Computed values

| crystal | symmetry | theory | mean bond length at the Cd site for 10-fold coordination [Å] | mean bond length at the Hg site for 10-fold coordination [Å] |
|---|---|---|---|---|
| PdCdHgAl | Pm, no. 6 | GGA-PBEsol | 2.954 | 2.963 |